Simulation summary

With r2SCAN+rVV10, we obtain for polar orthorhombic (Pca21) Hf0.5Zr0.5O2 with Ga on 6.25% of the cation sites and compensating vacancies on 1.56% of the O sites (clamped to the polar phase's (001) plane at +1% biaxial strain, in its own lowest orientation, one quasi-random Hf15Zr15Ga2O63 cell) (remark: not checked against measurements) an energy relative to the polar Pca21 film of -4.9 meV per formula unit.
With DFT-r2SCAN, we obtain for Ir on Zn's site in wurtzite ZnO (space group P63mc) (charge +3, atom: O with 1 Ir at 1.88 Å and 3 Zn at 2.11 to 2.18 Å, 1.9 Å from the defect) a Bader charge of O (ground state) of -1.00 e and a change in the Bader charge of O (from the perfect crystal) of 0.27 e.
With harmonic transition-state theory on optB88-vdW//rev-vdW-DF2, we obtain for the bond scission of adsorbed CH$_3$OH that gives CH$_3$* and OH* on Si-terminated C54-type TiSi$_2$(111) (remark: the same calculation in rev-vdW-DF2 missed its lab check on barriers; a structure isn't fully relaxed) a log10 of the forward rate constant in s⁻¹ (200 °C) of 5.1, a log10 of the forward rate constant in s⁻¹ (300 °C) of 6.7, a log10 of the forward rate constant in s⁻¹ (400 °C) of 7.8, a log10 of the backward rate constant in s⁻¹ (300 °C, per site at unit coverages) of -4.3 and a log10 of the reaction probability per collision from the gas (300 °C) of -5.7.
With rev-vdW-DF2, we obtain for an ordered monolayer of the thiol C11H24OS (R-SH → RS* + ½ H2, R = 11-hydroxyundecyl) on adsorbate-free TiN(100) (3.74 molecules per nm², 1 per cell) (remark: this kind of calculation missed its lab check; such tilts were far too large) a tilt of the tails from the surface normal of 54 degrees.
Calculations on the gas-phase reaction TeH(tBu) → TeH + tBu with a collision-limit estimate on r2SCAN-D4//PBE0-D3(BJ) (remark: not checked against measurements; spin-orbit coupling is treated only roughly) yield a log10 of an upper bound on the high-pressure rate constant in s⁻¹ (200 °C) of -0.7, a log10 of an upper bound on the high-pressure rate constant in s⁻¹ (300 °C) of 2.6 and a log10 of an upper bound on the high-pressure rate constant in s⁻¹ (400 °C) of 4.8.
With r2SCAN+rVV10, we obtain for Os grown pseudomorphically on Al(111) a biaxial misfit strain (positive if stretched) (against its own hcp (0001)) of 3.3 %.
Calculations on the surface reaction Al(CH3)2Cl2(ads) + RhCl2(ads) → Al(CH3)Cl2(ads) + Rh(CH3)Cl2(ads) on Al/Rh-terminated RhAl(110) with rev-vdW-DF2 (remark: this method puts whole depositions too far uphill) yield a reaction energy (each species adsorbed separately) of -0.23 eV.
Calculations on the etch step (*C)SiH3 + H(g) → *C• + SiH4(g) (H• breaking the last Si-C back bond, from the Si side; once the site has reacted with 2 H2) on 4H-SiC(0001), with one H on each top Si atom (0.98 nm² cell) with r2SCAN+rVV10 (remark: not checked against measurements; may include the relief of strain in an etched pit; on the hexagonally stacked one of this polytype's two terraces; other bonds change too) yield a reaction energy (from the separated reactants to the separated products) of -2.11 eV, a reaction energy (from the separated reactants to the adsorbed products, before desorption) of -2.36 eV and a desorption energy of the gaseous product of 0.26 eV.
With rev-vdW-DF2//r2SCAN+rVV10, we obtain for the reaction O-H* + CoCp2 → O-Co(C5H5)* + CpH (first ligand exchange) on hydroxylated α-Al$_2$O$_3$(0001) with 15.3 bridging OH/nm² (1.37 nm² cell) (remark: r2SCAN+rVV10 missed its lab check on barriers; a higher saddle may lie on the way; a lower path may exist; a spin crossing wasn't calculated; includes a rearrangement after desorption; its electronic state is in doubt; the path was followed in a higher electronic state) an overall barrier (largest rise from any state to a later one, desorption included) of 2.67 eV.
Calculations on a vacuum-separated Hf$_{0.5}$Zr$_{0.5}$O$_2$ (010) slab containing 6 cation layers and constructed from the monoclinic structure (space group P21/c) (Hf and Zr in alternate planes, with 2 × (O replaced by NH) on each face per 27 Å² cell) with r2SCAN+rVV10 (remark: not checked against measurements) yield a polar displacement of the cations relative to the anions in the film's middle (in-plane magnitude) of 0.040 Å and a polar displacement of the cations relative to the anions in the film's middle (out-of-plane magnitude) of 0.004 Å.
With r2SCAN+rVV10, we obtain for a C atom (bonded to 3 H and Pt, and to Mo of the surface) of intact adsorbed Pt(MeCp)Me3 on Mo(110) (clean surface) (coverage 0.89 per nm²) (remark: partly dissociated, with a bond stretched by over 18%) a shortest bond length C-H of 1.09 Å, a longest bond length C-H of 1.15 Å, a bond length C-Pt of 2.10 Å, a bond length C-Mo (to the surface) of 2.46 Å and a height above the adsorbate-free surface's top heavy atom of 2.6 Å.
With r2SCAN+rVV10, we obtain for the reaction BuSH → SBu* + H* (by S-H scission; BuSH = butanethiol) on bare Cu(111) (0.88 nm² cell) (remark: this method missed its lab check on barriers) an activation barrier (from the adsorbed state) of 0.41 eV and a transition-state energy (relative to the separated reactants) of -0.73 eV.